Simulation summary

1. wurtzite boron monophosphide, manganese-on-boron substitution, substituted fraction x = 1/36: r²SCAN+rVV10 net spin magnetization integrated over the cell 4 μ_B, largest local spin magnetic moment μ_spin 3.240 μ_B
2. Cu₂ZnSnS₄ (copper zinc tin sulphide) (I4̄, #82), palladium-on-zinc substitution, substituted fraction x = 1/4: DFT-LDA (remark: doubtful: the moment doesn't fit the electron count, so bands are partly filled on this k-mesh) net spin magnetization integrated over the cell 0.517 μ_B, largest local spin magnetic moment μ_spin 0.139 μ_B
3. Ni5Si (P-62m), Mn substituting for Ni (next to 9 Ni and 3 Si), 1 in 30: r2SCAN meta-GGA (remark: doubtful) net spin magnetization integrated over the cell 13.7 μ_B
4. Ru3Rh (P-6m2), Co substituting for Rh (site 2 of 2), 16.7% Co: r²SCAN+rVV10 (remark: doubtful) net spin magnetization integrated over the cell 1.753 μ_B
5. cubic BaFeO₃ (Pm3̄m, #221), tantalum-on-barium substitution, substituted fraction x = 1/8: AM05 (remark: doubtful) net spin magnetization integrated over the cell 27.37 μ_B
6. MoS₂Se₂W (P3m1, #156), antimony-on-selenium substitution (next to 3 W), 12.5% Sb doping: DFT (PBEsol) (remark: doubtful: the moment doesn't fit the electron count, so bands are partly filled on this k-mesh) net spin magnetization integrated over the cell 0.844 μ_B, largest local spin magnetic moment μ_spin 0.084 μ_B
7. SrHfO₃ (strontium hafnium oxide) (Cmcm, #63), gadolinium-on-strontium substitution (4-fold site), substituted fraction x = 1/8: DSH (remark: doubtful) net spin magnetization integrated over the cell 7 μ_B, largest local spin magnetic moment μ_spin 6.993 μ_B
8. Cl₅NiRb₂ (I4mm, #107), potassium-on-rubidium substitution, substituted fraction x = 1/8: r2SCAN meta-GGA net spin magnetization integrated over the cell 4 μ_B, largest local spin magnetic moment μ_spin 0.857 μ_B
9. Al₃Ga₂In₂N₇ (R3m, #160), neutral indium-site vacancy (site 1 of 2), periodic cell with 42 atoms: r²SCAN+rVV10 net spin magnetization integrated over the cell 3 μ_B, largest local spin magnetic moment μ_spin 0.588 μ_B
10. MoSe₂Te₂W (P3̄m1, #164), vanadium-on-tungsten substitution, substituted fraction x = 1/6: optB88-vdW (remark: doubtful) net spin magnetization integrated over the cell 0.197 μ_B, largest local spin magnetic moment μ_spin 0.097 μ_B
11. Ga₅InP₆ (Pmm2, #25), neutral phosphorus-site vacancy (site 1 of 4), periodic cell with 24 atoms: r²SCAN0 (remark: doubtful) net spin magnetization integrated over the cell 0.500 μ_B, largest local spin magnetic moment μ_spin 0.095 μ_B
12. BaCaCdSb2 (Cmc21), neutral Sb-on-Cd antisite, 30-atom cell: DFT-LDA (remark: doubtful: the moment doesn't fit the electron count, so bands are partly filled on this k-mesh) net spin magnetization integrated over the cell 0.658 μ_B, largest local spin magnetic moment μ_spin 0.069 μ_B